CaLaSb4 in Cmmm | r2SCAN+rVV10 | bulk modulus: 52 GPa
C18H15IO in P2_1 | r2SCAN+rVV10 | mean Bader charge (C): 0.01 e | mean Bader charge (H): 0.06 e | mean Bader charge (O): -1.06 e | mean Bader charge (I): 0.04 e
SrCaMnTiO6 in P21 | r2SCAN+U | elastic constant (C46): 3.9 GPa
CaMgZnAl in F-43m | DFT (r2SCAN) | mean Bader charge (Ca): 1.23 e | mean Bader charge (Mg): 1.47 e | mean Bader charge (Zn): -1.13 e | mean Bader charge (Al): -1.56 e
HfNb2Pd9 in I4/mmm | DFT (r2SCAN) | quadrupole coupling size (Nb): 27.5 MHz | highest NQR line (Nb): 4.59 MHz
Rb5EuMo4O16 in P2/m | DFT (r2SCAN) | effective density of valence states at 300 K: 3.3e+20 per cm³ | distance to the next valence band of its spin: 0.03 eV | distance to the valence top of the other spin: 0.11 eV
ordered K1.5Na0.5TlI3 in C2/m | r2SCAN+rVV10 | band centre from the valence band top (filled shells, I 5p): -1.20 eV
LaNiSiN in P4/nmm | DFT (r2SCAN) | elastic constant (C11): 218 GPa | elastic constant (C12): 98.6 GPa | elastic constant (C13): 107 GPa | elastic constant (C33): 283 GPa | elastic constant (C44): 80.0 GPa | elastic constant (C66): 69.2 GPa